First-principles data

Compound  System  Theory  Remark  Shortest bond length O-H [Å]  Longest bond length O-H [Å]  Shortest bond length O-Al [Å]  Longest bond length O-Al [Å]  Shortest hydrogen-bond length from H to its acceptor (donated to O) [Å]
hydroxylated α-Al<sub>2</sub>O<sub>3</sub>(0001) (15.3 bridging OH/nm²)  surface O atom (bonded to 2 H and 2 Al; donating 3 H bonds to O; level with the adsorbate-free surface's top heavy atom) beside reacted hexafluoroacetylacetone (enol) (split into C5HF6O2 (with no bond to the surface) and H (on O)), coverage 0.73 per nm²  r2SCAN+rVV10  other products may be lower  1.00  1.02  1.91  2.13  1.56